Computed values

According to optB86b-vdW on r²SCAN geometries, Ni on Ta's site in Ta4N3 (I4/mmm) (an ordered alloy, the lowest of the inequivalent sites) (remark: not checked against measurements) has a solution energy (against bulk Ni and bulk Ta) of 1.54 eV. At the rev-vdW-DF2 on r²SCAN+rVV10 geometries level, one Ar atom in amorphous silicon oxycarbide with 9% C and no H (modelled as Si42C10O64) (at one cell's lowest site, centred 3.38 Å from the nearest atom of the undisturbed glass, closest contact Ar to O 3.39 Å) (remark: not checked against measurements; the glass is a bond-switching model) shows a solution energy (from the free gas, negative if bound) of -0.27 eV. According to r²SCAN+rVV10, one Ne atom in borophosphosilicate glass with three B and two P to 14 Si (modelled as Si28B6P4O75) (at one cell's lowest site, centred 3.09 Å from the nearest atom of the undisturbed glass, closest contact Ne to O 3.09 Å) (remark: not checked against measurements; the glass is a bond-switching model) has a solution energy (from the free gas, negative if bound) of -0.15 eV and a zero-point correction to the solution energy of 0.01 eV. At the r²SCAN+rVV10 level, one H2O molecule in amorphous Al2SiO5 (at one cell's lowest site, centred 2.22 Å from the nearest atom of the undisturbed glass, closest contact H to O 1.71 Å) (remark: not checked against measurements; a learned potential made the glass; for the intact gas, which may also react with the glass) shows a solution energy (from the free gas, negative if bound) of -1.26 eV and a zero-point correction to the solution energy of 0.14 eV. According to DD-PBE0 on r²SCAN geometries, an extra Mg atom in organosilicate glass (SiCOH) with one methyl group to each Si (charge 0, mean over cells' lowest sites) (remark: not checked against measurements; the glass is a bond-switching model) has a solution energy (against a free Mg atom) of -0.38 eV. At the optB86b-vdW on r²SCAN geometries level, Mg on Si's site in CoSi2 (Fm-3m) (remark: not checked against measurements) shows a solution energy (against bulk Mg and bulk Si) of 1.30 eV. At the r²SCAN+rVV10 on r²SCAN geometries level, interstitial Na in amorphous TiO₂ (defect charge +1, E_F at mid-gap, mean over cells (lowest-energy site in each)) (remark: not checked against measurements; a learned potential made the glass) shows a solution energy (against bulk Na) of -3.50 eV and a solution energy (against a free Na atom) of -4.64 eV. According to r2SCAN meta-GGA, a Co-on-Ti substitution in TiAlN₂ (I4₁/amd, No. 141) (chemically ordered alloy) (remark: not checked against measurements) has a solution energy (against bulk Co and bulk Ti) of 3.19 eV.